Calculated properties

According to PET-OMat-S+D3(BJ) (machine-learned potential), MgAl2S4 [I-42m] has an elastic stiffness c44 of 17.83 GPa and a VRH Poisson's ratio of 0.355.